Simulation summary

monoclinic Cs$_3$KNp$_2$Te$_6$ (space group No. 12) / r2SCAN+rVV10 / nearest-neighbour Np–Te distance: 3.08 Å / nearest-neighbour K–Te distance: 3.41 Å / nearest-neighbour Cs–Te distance: 3.65 Å